Formula  Symmetry  Functional  Remark  Mean atomic volume [Å^3/atom]
ordered Ba₀.₅Ca₀.₅O  P6̄m2  r²SCAN  -  17
RuInO₄  P2/c  r²SCAN  not the ground state  12
Y₂Sc₂Ge₂N  I4/mmm  PET-OMAD-S (machine-learned potential)  -  19
Cd₄ZnHgS₆  Cm  Stillinger-Weber (force field)  -  24